First-principles data

| Formula | Case | Functional | Remark | Energy of the transition state relative to the gas-phase reactant [eV] |
|---|---|---|---|---|
| reaction HI* → H* + I* on Ru(0001) precovered with 1.3 PhEt per nm² | 1.59 nm² cell, PhEt: ethylbenzene | RPBE//rev-vdW-DF2 | any barrier to entering the layer is left out | 0.21 |
| the reaction HCOOH* → COOH* + H* on Ir(111) precovered with 2.5 Me-amd per nm² | 1.61 nm² cell, Me-amd: N,N'-dimethylacetamidinate | rev-vdW-DF2 | this method missed its lab check on clean surfaces' barriers; any barrier to entering the layer is left out | -0.16 |